Formula & Symmetry & Case & Theory & Mean electron effective mass [electron masses] \\
\hline
monoclinic PbCaF₄ & P2₁/m & - & DFT (PBEsol) & 0.86 \\
monoclinic MoWO₆ & Pm & sheet, 2-layer stack & DFT (PBE) & 0.55 \\